We ran r²SCAN on the (10-1) surface plane of Zr4W3Re5 [Pm, monoclinic] and found that its surface formation energy is 2.9 J/m².
We ran r2SCAN+rVV10 on ordered Mg0.5Zn0.5O [R-3m, rhombohedral] and found that its E_f is -2.3 eV per atom.
We ran the study of adsorption in HSE06 (starting from r2SCAN+D4's structures) on the (100) surface plane of Ba3VSe5 [I4/mcm, tetragonal] (slab: large) and found that its H adsorption energy (HSE06) is -0.27 eV.
We ran r²SCAN on NiIn3 [I4/mmm] and found that its compression modulus is 73 GPa.
When Li2HfTe3 [C2/m, monoclinic] is calculated with r2SCAN+rVV10, the E_f is -1.1 eV per atom.
We ran r²SCAN on the (001) surface of Sr5Ga2Ge [I4/mcm] and found that its surface formation energy is 0.6 J/m².
When neutral Vac_{Ag} in AgIn3Se5 [P1, triclinic] (μ_Ag at the Ag-rich limit) is calculated with r2SCAN+rVV10, the ΔEf is 1.2 eV.
When AlPS [Pnma] is calculated with r²SCAN, the net magnetic moment μ is 0.0 Bohr magnetons per atom.
When Zr2NbC3 [C2/m, monoclinic] is calculated with r²SCAN, the compression modulus is 258 GPa.
When the (11-1) surface plane of Ge2P2Se6 [P21/c, monoclinic] is calculated with r2SCAN+D4, the surface formation energy is 0.2 J/m².
When neutral Vac_{Zn} in KZnH3 [P212121, orthorhombic] is calculated with r²SCAN, the total magnetic moment change ΔM upon vacancy formation is 0.00 μB.
When ZrTiFeNiSb2 [R3m, rhombohedral] is calculated with r2SCAN+rVV10, the compression modulus is 143 GPa.